Simulation summary

Formula; Case; Functional; Remark; Result
substitutional Ni on Si sites at the (112)[11̄0] symmetric tilt grain boundary of C11b-WSi₂; 1 solute atom per 0.82 nm²; PBEsol; "not checked against measurements; the solute relaxes over 1 Å off that site"; segregation energy from a substitutional site in bulk WSi2 (negative if bound) (most stable site) -0.89 eV
P substituting for Si at the coincidence interface of tetragonal WSi2(110) with N-terminated TiN(111); substituting on the most open Si site, one solute atom per 0.71 nm², matched at 4:9 surface cells, rotated by 0.2°, TiN strained by 1.2% and 0.4%; r²SCAN; "not checked against measurements; an idealized interface, with no sites tried inside the TiN"; segregation energy from a substitutional site in bulk WSi2 (negative if bound) -0.54 eV